Calculated properties

At the PET-OMAD-S (machine-learned potential) level, neutral V_Ag in CaAgBi (Cmc21) (24-atom cell, from the pure elements) shows a formation energy of 0.3 eV.

At the mBEEF level, neutral V_Zr (13-fold site) in Zr6RhAs2 (P31m) (27-atom cell, from the pure elements) (remark: doubtful: it includes the strain energy of another functional's geometry) shows a formation energy of 2.9 eV.

According to optB88-vdW, a neutral Ag vacancy (next to 9 Ag and 5 Ti) in Ti3Ag4 (I4/mmm) (35-atom cell, Ag-rich) (remark: doubtful: it includes the strain energy of another functional's geometry) has a formation energy of 1.1 eV.

At the r²SCAN level, neutral V_La (15-fold site) in La2AlSi (Pmc21) (32-atom cell, from the pure elements) shows a formation energy of 2.9 eV.

According to GGA-PBEsol, neutral V_O (next to 2 Zr) in Ba2ZrSnO6 (P4/mmm) (30-atom cell, from the pure elements) has a formation energy of 6.7 eV.

At the GGA-PBEsol level, a neutral Zr vacancy (next to 6 N) in Hf3Zr2C2N3 (Cm) (30-atom cell, from the pure elements) shows a formation energy of 3.9 eV.

At the MS-B86bl level, neutral Al_Ga in CuGa4AlO8 (F-43m) (28-atom cell, from the pure elements) (remark: doubtful: it includes the strain energy of another functional's geometry) shows a formation energy of -3.1 eV.

According to r²SCAN+D3(BJ), neutral H_i in CaCuF6 (R-3) (32-atom cell, from the pure elements) (remark: doubtful: it includes the strain energy of another functional's geometry) has a formation energy of -2.9 eV.

At the MACE-MPA-0 (machine-learned potential) level, neutral Zn_La in Mg8LaZn4 (I4/mmm) (52-atom cell, from the pure elements) shows a formation energy of 2.2 eV.

At the DFT-LDA level, a neutral H interstitial in RbK3Cu2As2 (Pm) (32-atom cell, from the pure elements) (remark: doubtful: it includes the strain energy of another functional's geometry) shows a formation energy of 0.3 eV.

According to DFT-LDA, neutral Ca_Bi in CaRuBi2O8 (P2/m) (24-atom cell, from the pure elements) (remark: doubtful: it includes the strain energy of another functional's geometry) has a formation energy of -2.9 eV.

According to PET-MAD-S 1.6 (machine-learned potential), neutral V_Ir (next to 12 Ir) in Ir3Pt (P4/mmm) (48-atom cell, Ir-rich) has a formation energy of 1.6 eV.